We ran GGA-PBEsol on chalcopyrite magnesium germanium arsenide (remark: with PBEsol standing in) and found that its mean ²⁵Mg magnetic shielding σ_iso is 457.9 ppm.